hexagonal TaRaS3 (space group P6_3/mmc), (11-20) face / r2SCAN+rVV10 / surface energy per unit area: 0.56 J/m²
triclinic Zn12Ge5SiO24 (space group P1), (02-1) face / DFT-r2SCAN / surface energy per unit area: 1.19 J/m²